Rb2Ag6SnGe (R3m) by DFT-PBEsol => atomic volume 25.9 A^3/atom
MgPb3Se2Te2 (R3m), (10-10) biaxial strain, ε = -3% by GFN1-xTB (tight binding) => atomic volume 25.7 A^3/atom